First-principles data

We ran HSE06 on GaBiCl₆ (space group R3̄, no. 148) and found that its theoretical smallest direct gap is 3.795 eV, its shear modulus (Hill average) is 17.32 GPa, its Young's modulus (Hill average) is 41.96 GPa, its elastic constant C11 is 42.56 GPa, its elastic constant C12 is 4.85 GPa and its elastic constant C13 is 19.23 GPa.
When C5H7N3O3 (space group P21/c) is calculated with HSE06+D3(BJ), the theoretical smallest direct gap is 3.255 eV.
When Ag₂ScNaCl₆ (space group R3, no. 146) (at 6 gigapascals) is calculated with WC, the theoretical smallest direct gap is 2.894 eV.
We ran DD-PBE0 on AsN₂F₅ (space group Immm, no. 71) and found that its theoretical smallest direct gap is 10.93 eV.
When W2Mo2Se3Te5 (space group P3m1) (-4.5% biaxial strain in the (0001) plane) is calculated with rSCAN, the theoretical smallest direct gap is 0.933 eV.
When orthorhombic ZrPbO₃ ((001) in-plane biaxial strain of +2%) is calculated with HSE06, the theoretical smallest direct gap is 3.869 eV, the hole mass (harmonic mean over directions) is 0.643 m_e, the energy relative to the unstrained cell is 7.331 meV/atom and the mean in-plane stress, positive in tension is 3.811 GPa.
We ran HSE06 on Ag2HgSiS2Se2 (space group C2) and found that its theoretical smallest direct gap is 1.433 eV.
When β-MoSi₂ (space group P6₂22, no. 180) ((101̄0) in-plane biaxial strain of -0.8%) is calculated with M06-SX, the theoretical smallest direct gap is 1.317 eV.
We ran evGW@r2SCAN on InOBr (space group Pmmn, no. 59) and found that its theoretical smallest direct gap is 4.805 eV.
We ran HSE06 on PbSn2ZnS4 (space group P2/m) (on the lattice of PbSn2ZnSe4) and found that its theoretical smallest direct gap is 0.596 eV.
When BaSrRhH5 (space group Imm2) (-1.2% uniaxial strain along [100]) is calculated with HSE06 (remark: doubtful: the k-points may have missed a band edge, or a crossing of bands), the theoretical smallest direct gap is 1.288 eV.
We ran GLLB-SC on chalcopyrite GaAgTe₂ (at 2 gigapascals) and found that its theoretical smallest direct gap is 0.985 eV. When GaAgTe2 (chalcopyrite, I-42d) at ambient pressure is measured, the band gap is 1.32 eV (300 K).
When ordered Mg₀.₁Cd₀.₃Zn₀.₆S (space group Pm, no. 6) is calculated with HSE06, the theoretical smallest direct gap is 2.710 eV.
When ordered In₀.₂₅Al₀.₁₂₅Ga₀.₆₂₅P₀.₇₅Sb₀.₂₅ (space group Pm, no. 6) is calculated with PBEsol0, the theoretical smallest direct gap is 0.984 eV.
We ran HSE06+D3 on Mg2SOCl2 (space group C2) and found that its theoretical smallest direct gap is 4.143 eV and its hole mass (harmonic mean over directions) is 1.270 m_e.
When ordered Hf₀.₅Zr₀.₅MoO₅ (space group P1̄, no. 2) is calculated with DD-RSH-CAM, the theoretical smallest direct gap is 5.248 eV.
We ran r2SCAN on C₂Cl₄N₃Sb (space group Cmcm, no. 63) and found that its theoretical smallest direct gap is 1.932 eV.
We ran r2SCAN+D3(BJ) on ordered In₀.₇₅Ga₀.₂₅Te₀.₅Se₀.₅ (space group R3m, no. 160) ((0001) in-plane biaxial strain of +1.2%) and found that its theoretical smallest direct gap is 0.312 eV.
We ran evGW0@PBEsol on AuBSe2 (space group I-42d) and found that its theoretical smallest direct gap is 1.404 eV and its median energy of the optical transitions is 4.706 eV.
We ran HSE06+D3 on CdMg₂I₆ (space group C2/m, no. 12) (at 4 gigapascals) and found that its theoretical smallest direct gap is 3.300 eV and its hole mass (harmonic mean over directions) is 0.753 m_e.
We ran PBEsol on ordered Sc₀.₅Al₀.₅N (space group Cm, no. 8) and found that its theoretical smallest direct gap is 0.528 eV.
We ran PBEsol+D3(BJ) on ordered CdSe₀.₂₅Te₀.₂₅S₀.₅ (space group Amm2, no. 38) ((100) in-plane biaxial strain of +0.8%) (remark: doubtful: the gap is so narrow that the bands may be crossed or inverted) and found that its theoretical smallest direct gap is 0.141 eV.
We ran BLYP on HfCaN₂ (space group Pmmn, no. 59) and found that its theoretical smallest direct gap is 1.819 eV.
We ran evGW0@PBEsol on rhombohedral AlBiO₃ (space group R3c, no. 161) ((101̄0) in-plane biaxial strain of -1%) and found that its theoretical smallest direct gap is 3.949 eV.
We ran DD-r2SCANH on ordered Al₀.₆₂₅Ga₀.₃₇₅N (space group C222, no. 21) (under uniaxial strain of +1.5% in the [100] direction) and found that its theoretical smallest direct gap is 4.348 eV.
When Pt₂HfSe₆ (space group C2/m, no. 12) is calculated with HSE06, the theoretical smallest direct gap is 1.512 eV.
When SnHf₃S₇Se (space group P3m1, no. 156) is calculated with DSH, the theoretical smallest direct gap is 2.342 eV.
When ordered W₀.₅Mo₀.₅AsBr (space group P3m1, no. 156) ((0001) in-plane biaxial strain of -2%) is calculated with GW (G0W0 from PBEsol), the theoretical smallest direct gap is 1.259 eV.
We ran evGW0@r2SCAN on AuCl₃ (space group P2₁/c, no. 14) (at 1.5 gigapascals) and found that its theoretical smallest direct gap is 3.393 eV.
We ran HSE06 on NaZnSeH (space group R-3m) and found that its theoretical smallest direct gap is 3.243 eV.
We ran HSE06+D3(BJ) on ZrSe₃ (space group P2₁/m, no. 11) ((001)-plane biaxial strain: +3%, cell clamped out of plane) and found that its theoretical smallest direct gap is 1.593 eV.
We ran DD-r2SCANH on C₆F₄I₂ (space group P2₁/c, no. 14) ((001)-plane biaxial strain: +2%, cell clamped out of plane) and found that its theoretical smallest direct gap is 5.691 eV.